Calculated properties

Formula & Space group & Case & Theory & Remark & Result \\
\hline
TiN & Fm-3m & B step (close-packed, with a triangular microfacet) on the Ti-ended (111) surface, unreconstructed, one layer high, from the vicinal (332) surface with terraces 13.8 Å wide, second lowest-energy edge termination in PBEsol at midway chemical potentials, whose least coordinated atom is Ti with 2 neighbours, with 0.33 fewer N atoms per period than the crystal and its terraces would have, for the Ti atom with 2 neighbours within 2.53 Å & PBEsol & - & atomic shift from the bulk-truncated position perpendicular to the vicinal plane (positive toward the vacuum) -0.25 angstrom; average bond length change relative to bulk -6.0 %; centre of the occupied d band (εd − EF) -1.99 eV \\
(101)-oriented TiO2/HfO2 superlattice in the rutile structure & - & 3 and 1 cation planes in turn, stress-free, space group Pc, the ideal rutile cell's axes, single domain at 0 K and fixed strain & PBEsol & the same calculation in r2SCAN+rVV10 missed its lab check; the rutile cell can't hold a distortion that may lower it; functionals disagree on whether it's polar; the cell is polar, so this may be a frozen ferroelectric's response; undoped rutile TiO2 comes out much too soft & mean static dielectric constant ε0 145; static permittivity ε⊥ perpendicular to the layers 114; total (electronic + ionic) dielectric constant along a 135; total (electronic + ionic) dielectric constant along b 149; static k value in the c direction 150 \\
perovskite-type SrZrO3 with 2 Nd and 1 vacancy, both on the Sr sublattice, per 8 formula units & - & lowest-energy configuration found, zero stress, space group Pm, pseudocubic axes with a ≤ b ≤ c & LDA & the same calculation in r2SCAN+rVV10 missed its lab check & soft-mode frequency along the a axis 93 cm^-1; soft-mode frequency ωs in the b direction 196 cm^-1; frequency of the c-polarised soft phonon 198 cm^-1; relative weight of the soft mode in the phonon part of the permittivity (E ∥ a) 0.18; soft-mode fraction of the ionic dielectric tensor component ε_ion,bb 0.11; relative weight of the soft mode in the phonon part of the permittivity (E ∥ c) 0.14 \\
reaction MoH2(EtCp)2* → MoH2(cyclo[C(CHCH3)CHCHCHCH])(EtCp)* + H* on Mo(110) & - & - & rev-vdW-DF2 & this method missed its lab check; an adsorbate's ring lies on the surface, and has nearly left its metal; it probably has a faster way to split & barrier height from the adsorbed reactant to the transition state 0.30 eV \\
2×1-reconstructed Si(100) surface with each dimer atom capped by a single hydrogen atom & - & reaction Si-H* + WCl5 → Si-WCl4* + HCl (ligand exchange on a hydrogen-ended surface), 1.18 nm² supercell & HSE06-D3(BJ)//r2SCAN+rVV10 with a ωB97M-V cluster correction & not checked against measurements & binding energy of the reactant to the surface (negative if bound) -0.96 eV; E(separated products) − E(separated reactants) -0.43 eV; reaction energy ΔE from non-interacting reactants to adsorbed products, desorption not included -0.41 eV; energy of desorption of the volatile reaction product -0.02 eV \\
clean (001) face of TiSi2 in the C54 structure & - & Mo atom (in Cl2MoO; bonded to O and 2 Cl, and to 2 Si and 2 Ti of the surface) of reacted MoOCl4 (split into Cl2Mo (on Si and Ti), O (on Si and Ti) and 2 × Cl (on Ti)), surface coverage 0.64 nm⁻² & r2SCAN ΔSCF on r2SCAN+rVV10 geometries & its lab check passed, but had no case like this; the thin slab distorts; the surface is metastable, as it has a lower form; its calibration, in a metal, may not carry over; other products may be lower; less sure for a transition metal in a compound & Mo 3d5/2 core-level binding energy (CLBE, Fermi-level reference, aligned to one measured peak) 227.66 eV \\
N on O's site near the interface of Al2O3 on GaN(0001) & - & 1.1 Å into the amorphous Al2O3 from interface 1, the Ga face, (0001), of GaN against Al2O3, at a site bonded to 2 Al + 1 Ga, Fermi level at the VBM of GaN, against N2 molecules and O2 molecules & HSE06 & one site in one model; includes a wider rearrangement of the stack; not checked against measurements & defect formation energy in charge state +4 4.38 eV \\
HfO2 & Pca2_1, no. 29 & Si_{Hf}–Si_{Hf}, charge +1, spin 1/2, about C1 symmetry, nucleus: Si with 4 O at 1.64 to 1.67 Å, part of the defect, 2.84 Å from the atom with the most spin & DD-PBE0 on HSE06 geometries & a lower, rearranged state exists; the electron may be partly the host's own; the isotropic part lacks core polarization & Fermi-contact hyperfine coupling a for silicon-29 3.25 MHz; anisotropic HF interaction constant b for ²⁹Si (defined by A∥ = a + 2b) -0.33 MHz \\